Calculated properties

| Formula | Symmetry | Case | Method | Remark | Result |
|---|---|---|---|---|---|
| InAlO3 | I4/mcm | - | SevenNet-0+D3(BJ) (machine-learned potential) | - | wavenumber of the lowest-lying optical phonon at the Brillouin zone centre (negative if imaginary) -256.8 cm⁻¹ |
| quartz-type germanium oxide | - | - | DFT (PBEsol) | - | wavenumber of the lowest-lying optical phonon at the Brillouin zone centre (negative if imaginary) 120.4 cm⁻¹ |
| rutile-type zirconium oxide | - | - | CHGNet 0.3.0 (machine-learned potential) | - | wavenumber of the lowest-lying optical phonon at the Brillouin zone centre (negative if imaginary) 112.3 cm⁻¹ |
| Li2PdAl | F-43m | - | vdW-DF2 | - | wavenumber of the lowest-lying optical phonon at the Brillouin zone centre (negative if imaginary) 154.8 cm⁻¹ |
| Li2TaNbO6 | Fm-3m | - | DFT (PBEsol) | - | wavenumber of the lowest-lying optical phonon at the Brillouin zone centre (negative if imaginary) -225.8 cm⁻¹; average ε∞ 5.726; direction-averaged n(0) 2.393; extraordinary minus ordinary refractive index 0.000 |
| LaScTa2O8 | P2 | - | DFT (PBE) | - | wavenumber of the lowest-lying optical phonon at the Brillouin zone centre (negative if imaginary) 49.39 cm⁻¹ |
| Mg5SnO6 | C2/m | - | SevenNet-0 (machine-learned potential) | - | wavenumber of the lowest-lying optical phonon at the Brillouin zone centre (negative if imaginary) -33.42 cm⁻¹ |
| hafnium germanate (HfGeO4) | Pc | - | SevenNet-0+D3(BJ) (machine-learned potential) | - | wavenumber of the lowest-lying optical phonon at the Brillouin zone centre (negative if imaginary) 98.14 cm⁻¹ |
| BeCaO2 | I-42d | - | MACE-MPA-0 (machine-learned potential) | - | wavenumber of the lowest-lying optical phonon at the Brillouin zone centre (negative if imaginary) 131.3 cm⁻¹ |
| ordered CdS0.5Se0.5 | R3m | biaxially strained by -3% in the (0001) plane | Stillinger-Weber (force field) | - | wavenumber of the lowest-lying optical phonon at the Brillouin zone centre (negative if imaginary) 85.31 cm⁻¹ |
| 2H-GaAgO2 | - | - | DFT (PBE) | - | wavenumber of the lowest-lying optical phonon at the Brillouin zone centre (negative if imaginary) 38.08 cm⁻¹; average ε∞ 6.099; direction-averaged n(0) 2.470 |
| Th2SbO2I | P4mm | - | MACE-MPA-0 (machine-learned potential) | - | wavenumber of the lowest-lying optical phonon at the Brillouin zone centre (negative if imaginary) 88.06 cm⁻¹ |
| wurtzite aluminium arsenide | - | - | SevenNet-0 (machine-learned potential) | - | wavenumber of the lowest-lying optical phonon at the Brillouin zone centre (negative if imaginary) 83.02 cm⁻¹ |
| TaVS5 | P2/m | - | DFT (PBEsol) | - | wavenumber of the lowest-lying optical phonon at the Brillouin zone centre (negative if imaginary) -106.1 cm⁻¹ |
| Ag3Zn3Ga2 | Pmm2 | - | PET-OMat-S (machine-learned potential) | - | wavenumber of the lowest-lying optical phonon at the Brillouin zone centre (negative if imaginary) 42.25 cm⁻¹ |
| SnGe3Se3Te | P4/mmm | - | MACE-MPA-0 (machine-learned potential) | - | wavenumber of the lowest-lying optical phonon at the Brillouin zone centre (negative if imaginary) -99.10 cm⁻¹ |
| Ga2AlAs3 | P3m1 | +3% biaxial strain in the (0001) plane | GFN1-xTB (tight binding) | - | wavenumber of the lowest-lying optical phonon at the Brillouin zone centre (negative if imaginary) 45.16 cm⁻¹ |
| NaMgBO3 | C2/c | +1% [100] uniaxial strain | DFT (PBE) | - | wavenumber of the lowest-lying optical phonon at the Brillouin zone centre (negative if imaginary) 45.02 cm⁻¹; average ε∞ 2.703; direction-averaged n(0) 1.644 |
| MoSn2 | P6222 | - | DFT (PBE) | - | wavenumber of the lowest-lying optical phonon at the Brillouin zone centre (negative if imaginary) 81.56 cm⁻¹ |
| indium(III) phosphide (InP) | Pa-3 | - | GFN1-xTB (tight binding) | - | wavenumber of the lowest-lying optical phonon at the Brillouin zone centre (negative if imaginary) 29.61 cm⁻¹ |
| NbWTe4 | - | free-standing 2D crystal, ε_biax = +3% in plane | DFT (r2SCAN) | - | wavenumber of the lowest-lying optical phonon at the Brillouin zone centre (negative if imaginary) 70.26 cm⁻¹ |
| ZrMoN2 | P-6m2 | - | DFT (r2SCAN) | - | wavenumber of the lowest-lying optical phonon at the Brillouin zone centre (negative if imaginary) 97.69 cm⁻¹ |
| Ge3P4 | P31c | - | PET-MAD-S 1.6 (machine-learned potential) | - | wavenumber of the lowest-lying optical phonon at the Brillouin zone centre (negative if imaginary) 59.25 cm⁻¹ |
| InGaAlP3 | Cm | - | GFN1-xTB (tight binding) | - | wavenumber of the lowest-lying optical phonon at the Brillouin zone centre (negative if imaginary) 68.39 cm⁻¹ |
| α-ditantalum carbide | - | biaxially strained by +2% in the (0001) plane, cell otherwise fixed | DFT (PBEsol) | - | wavenumber of the lowest-lying optical phonon at the Brillouin zone centre (negative if imaginary) 120.4 cm⁻¹ |
| PtSeTe | P3m1 | pressurized to 1 GPa | vdW-DF2 | doubtful: it relaxed to a cell whose proportions differ from the given one's by over 8% | wavenumber of the lowest-lying optical phonon at the Brillouin zone centre (negative if imaginary) 113.4 cm⁻¹ |
| MoP | I41md | - | MACE-MPA-0 (machine-learned potential) | - | wavenumber of the lowest-lying optical phonon at the Brillouin zone centre (negative if imaginary) 143.1 cm⁻¹ |
| wurtzite SiGe | P63mc | -2.25% uniaxial strain along [1-100] | DFT-LDA | - | wavenumber of the lowest-lying optical phonon at the Brillouin zone centre (negative if imaginary) 71.00 cm⁻¹ |
| LuMn2AlAs | I4mm | - | SevenNet-0 (machine-learned potential) | - | wavenumber of the lowest-lying optical phonon at the Brillouin zone centre (negative if imaginary) 95.28 cm⁻¹ |
| rock salt indium(III) nitride | Fm-3m | -0.75% [001] uniaxial strain | MACE-MPA-0 (machine-learned potential) | - | wavenumber of the lowest-lying optical phonon at the Brillouin zone centre (negative if imaginary) 200.0 cm⁻¹ |
| hcp Ag | P63/mmc | - | DFT (PBE) | - | wavenumber of the lowest-lying optical phonon at the Brillouin zone centre (negative if imaginary) 64.67 cm⁻¹ |
| BaNCOCl | P21/m | - | SevenNet-l3i5 (machine-learned potential) | - | wavenumber of the lowest-lying optical phonon at the Brillouin zone centre (negative if imaginary) 49.97 cm⁻¹ |